First-principles data

SiH3Cl* dissociation to SiH2Cl* + H* on the (111) face of Si-terminated CoSi2 carrying 1.8 PF3 per nm², 1.12 nm² surface supercell
functional: r2SCAN+rVV10//rev-vdW-DF2
remark: the same calculation in rev-vdW-DF2 missed its lab check on clean surfaces' barriers; any barrier to entering the layer is left out; the saddle is mainly another motion than the bond's breaking; DFT didn't follow the whole path
apparent activation energy relative to the gas-phase reactant: 0.11 eV